We ran HSE on a complex of Hf-site Sc and Hf-site Zr in baddeleyite-type HfO2 (charge 0, spin 1/2, about C1 symmetry, nucleus: O with 3 Hf at 2.04 to 2.18 Å, 2.71 Å from the atom with the most spin) and found that its isotropic ¹⁷O hyperfine coupling a is -10.3 MHz, its axial ¹⁷O hyperfine coupling b (A∥ = a + 2b) is -9.25 MHz, its net spin on the atom (in its Voronoi cell) is 0.052 electrons, its net s spin on the atom (in its PAW sphere) is 0.002 electrons and its net p spin on the atom (in its PAW sphere) is 0.048 electrons.
We ran GGA-PBEsol on a single Co atom adsorbed on the Cu(100) surface at 1/4 ML S coverage (remark: the same calculation in r2SCAN+rVV10 missed its lab check on metal adatoms; the added element's arrangement is assumed) and found that its adsorption energy from the free atom (negative if bound) is -4.387 eV.
We ran CCSD(T)//ωB97X-D3(BJ) on the gas-phase dissociative ionization e⁻ + BMe2(tBu) → BMe(tBu) + CH3⁺ + 2 e⁻ (remark: not checked against measurements) and found that its thermochemical threshold energy at 0 K is 14.19 eV.
When a complex of Al-site Y and Al-site Y in wurtzite AlN (P63mc) (charge -1, spin 1/2, about Cs symmetry, nucleus: N with 3 Al at 1.82 to 1.86 Å and 1 Y at 2.17 Å, 2.17 Å from the atom with the most spin, mean of 2 alike) is calculated with PBEsol on HSE06 geometries, the isotropic ¹⁴N hyperfine coupling a is 16.0 MHz, the axial ¹⁴N hyperfine coupling b (A∥ = a + 2b) is 0.70 MHz, the quadrupole coupling eQVzz/h of ¹⁴N is -1.24 MHz and the net spin on the atom (in its Voronoi cell) is 0.030 electrons.
When Zn2SnO4 (P4122) doped to 1.5×10²¹ cm⁻³ with Ti on the Zn sublattice (6.25% of sites) (neutral impurity under periodic boundary conditions, site surrounded by 6 O, site-symmetry group 2, cell held at the undoped r2SCAN lattice, without spin-orbit coupling) is calculated with HSE06 on r2SCAN geometries (remark: not checked against measurements), the theoretical band gap of the undoped host is 3.226 eV.
When an O atom (bonded to 3 In; 2.95 Å from the defect) at an O vacancy holding two H (charge 0; as two H on metals; the missing O was bonded to 1 In and 2 Ga; nearest metals Ga at 2.0 Å, Ga at 2.1 Å, In at 2.4 Å, In at 2.9 Å and Ga at 3.6 Å) in amorphous In-Ga oxide (In:Ga = 2:1) is calculated with r²SCAN (remark: such values missed their lab check; a learned potential made the glass), the quadrupole coupling C_Q of ¹⁷O is 4.55 MHz and the field-gradient asymmetry η is 0.69.
We ran r2SCAN ΔSCF on a Ga atom (neighbours O at 1.83, 1.83 and 1.84 Å; H at 1.60 Å; nearest metal Ga at 3.10 Å; 1.6 Å from the defect) at an O vacancy holding one H (charge +1; as H on metal; the missing O was bonded to 1 In and 2 Ga; nearest metals Ga at 1.7 Å, In at 2.0 Å, Ga at 2.6 Å, Ga at 3.3 Å and In at 3.4 Å) in amorphous InGaO_x (In/Ga = 1/2) (remark: not checked against measurements; a learned potential made the glass; without the cell's charged background, about 0.2 eV higher per unit of positive charge) and found that its core-level Ga 2p binding-energy shift (relative to its element's mean in the defect-free film) is 0.07 eV.
When an O atom (bonded to 4 In; 2.73 Å from the defect) at interstitial H (charge -1; as H on metal; nearest metals In at 1.8 Å, In at 2.1 Å, Ga at 2.7 Å, Ga at 2.8 Å and In at 3.2 Å) in a-InGaZnO (In:Ga:Zn = 2:3:1) is calculated with r²SCAN (remark: such values missed their lab check; a learned potential made the glass; the structure isn't a minimum in HSE06; usually not the lowest form at this charge; includes a lasting rearrangement of the glass), the quadrupole coupling C_Q of ¹⁷O is 1.18 MHz and the field-gradient asymmetry η is 0.81.